Computed values

Q: What does vdW-DF2 give for the InCl3/NiAl(110) adsorption system with a bare substrate (coverage 1.08 per nm², intact)?
A: The min. d(In–Ni), adsorbate In to surface Ni is 2.57 angstrom.